Computed values

- clean Ru(0001) surface, reaction Ru(acac)2(CO)2 → Ru(acac)(CO)2* + acac* (Ru(acac)2(CO)2 = bis(acetylacetonato)dicarbonylruthenium) at a full inhibitor layer of butanethiol (bound by BuSH → C4H9S* + ½ H2; 5.7 per nm²), less one molecule per cell,, in-plane cell area 1.57 nm², pressure of the gas 10 Pa: transition-state theory on rev-vdW-DF2//r2SCAN+rVV10 (remark: not checked against measurements; from a constrained structure, not a true saddle; the final products' energy is unknown; with estimated vibrations) common logarithm of the net per-site reaction rate in s⁻¹ at 150 °C, competition from other reactions ignored -50.1, common logarithm of the net per-site reaction rate in s⁻¹ at 250 °C, competition from other reactions ignored -41.2, common logarithm of the net per-site reaction rate in s⁻¹ at 350 °C, competition from other reactions ignored -35.1
- amorphous HfO2 with 6.7 OH per nm², reaction MoCl5 → MoCl4* + Cl* at a full inhibitor layer of bis(dimethylamino)dimethylsilane (bound by SiMe2(NMe2)2 + H* → SiC4H12N* + C2H7N; 1.7 per nm²), less one molecule per cell,, 1.19 nm² cell, gas at 10 Pa: transition-state theory on HSE06-D3(BJ)//r2SCAN+rVV10 (remark: not checked against measurements; from a constrained structure, not a true saddle; in the adsorbed product the ligand only bridges to the surface; its electronic state is in doubt; no saddle was found; one patch of a glass that a learned potential made; the product can fall back, so it assumes a further step that takes 1 s; with estimated vibrations) common logarithm of the net per-site reaction rate in s⁻¹ at 250 °C, competition from other reactions ignored 4.1, common logarithm of the net per-site reaction rate in s⁻¹ at 400 °C, competition from other reactions ignored 3.1, common logarithm of the net per-site reaction rate in s⁻¹ at 550 °C, competition from other reactions ignored 0.1
- TiN(111) with θ(O) = 1 at the next N sites and θ(H) = 1/3 on top of the O, reaction C5H13O3Si* + H2O → C5H14O3Si + OH* at a full inhibitor layer of trimethoxy(propyl)silane (bound by Si(nPr)(OMe)3 + H* → SiC5H13O2* + CH4O; 1.8 per nm²), in-plane cell area 1.62 nm², pressure of the gas 10 Pa: transition-state theory on r2SCAN+rVV10 (remark: this method missed its lab check on layers' densities and losses; a higher saddle may lie on the way) common logarithm of the net per-site reaction rate in s⁻¹ at 150 °C, competition from other reactions ignored -20.0, common logarithm of the net per-site reaction rate in s⁻¹ at 250 °C, competition from other reactions ignored -15.9, common logarithm of the net per-site reaction rate in s⁻¹ at 350 °C, competition from other reactions ignored -13.2, common logarithm of the net per-site reaction rate in s⁻¹ at 450 °C, competition from other reactions ignored -11.1
- clean Cu(111) surface, reaction [C6H6N]* + Hf(MeCp)2Me2 → Me* + [C6H6N]Hf(MeCp)2Me (Hf(MeCp)2Me2 = dimethylbis(methylcyclopentadienyl)hafnium) at a full inhibitor layer of aniline (bound by aniline → C6H6N* + ½ H2; 5.4 per nm²), in-plane cell area 1.48 nm², pressure of the gas 10 Pa: transition-state theory on rev-vdW-DF2//r2SCAN+rVV10 (remark: not checked against measurements; a surface atom is drawn up, over an unknown barrier; an inhibitor lifts off the surface, over an unknown barrier; an unconfirmed saddle; the separated products may be too high; with estimated vibrations) common logarithm of the net per-site reaction rate in s⁻¹ at 150 °C, competition from other reactions ignored -17.1, common logarithm of the net per-site reaction rate in s⁻¹ at 250 °C, competition from other reactions ignored -14.0, common logarithm of the net per-site reaction rate in s⁻¹ at 350 °C, competition from other reactions ignored -12.1
- bare W(110), reaction [C6H5N]H* + HfCp(OMe)3 → [C6H5N]Hf(C5H5)(OMe)2* + MeOH (HfCp(OMe)3 = (cyclopentadienyl)trimethoxohafnium) at a full inhibitor layer of aniline (bound by aniline → C6H6N* + ½ H2; 2.7 per nm²), 1.48 nm² cell, gas at 10 Pa: transition-state theory on r2SCAN+rVV10 (remark: not checked against measurements; with estimated vibrations) common logarithm of the net per-site reaction rate in s⁻¹ at 150 °C, competition from other reactions ignored -5.6, common logarithm of the net per-site reaction rate in s⁻¹ at 250 °C, competition from other reactions ignored -5.9, common logarithm of the net per-site reaction rate in s⁻¹ at 350 °C, competition from other reactions ignored -6.2
- amorphous SiO2 with 4.1×10¹⁴ OH/cm², reaction O-H* + Ru(acac)2(CO)2 → O-Ru(acac)(CO)2* + Hacac (Ru(acac)2(CO)2 = bis(acetylacetonato)dicarbonylruthenium) at a full inhibitor layer of (dimethylamino)trimethylsilane (bound by SiMe3(NMe2) + H* → SiC3H9* + C2H7N; 2.8 per nm²), less one molecule per cell,, in-plane cell area 1.45 nm², pressure of the gas 10 Pa: transition-state theory on HSE06-D3(BJ)//r2SCAN+rVV10 (remark: not checked against measurements; crowded by its periodic images; from a constrained structure, not a true saddle; one patch of a glass that a learned potential made; the slab has a lower form; the top may be a constrained point on the way into the layer; with estimated vibrations) common logarithm of the net per-site reaction rate in s⁻¹ at 150 °C, competition from other reactions ignored -7.8, common logarithm of the net per-site reaction rate in s⁻¹ at 250 °C, competition from other reactions ignored -7.0, common logarithm of the net per-site reaction rate in s⁻¹ at 350 °C, competition from other reactions ignored -6.5
- clean Mo(110) surface, reaction MoO2Cl2 → MoO2Cl2* (between the inhibitors) at a full inhibitor layer of butanethiol (bound by BuSH → C4H9S* + ½ H2; 5.9 per nm²), less one molecule per cell,, in-plane cell area 1.54 nm², pressure of the gas 10 Pa: transition-state theory on optB88-vdW//r2SCAN+rVV10 (remark: not checked against measurements; from a constrained structure, not a true saddle; the adsorbed precursor is ionized, so this holds only at about one per cell; the top may be a constrained point on the way into the layer; with estimated vibrations) common logarithm of the net per-site reaction rate in s⁻¹ at 250 °C, competition from other reactions ignored 3.9, common logarithm of the net per-site reaction rate in s⁻¹ at 400 °C, competition from other reactions ignored 3.1, common logarithm of the net per-site reaction rate in s⁻¹ at 550 °C, competition from other reactions ignored 2.6